gaseous Sb(NMe2) was studied in PBE0-D3(BJ) (remark: a ground state's spin is unsure), where its Sb-N distance (centre to ligand) equals 2.015 Å, its intrinsic atomic orbital charge on the central Sb equals 0.26 e and its Bader charge on the central Sb equals 0.47 e.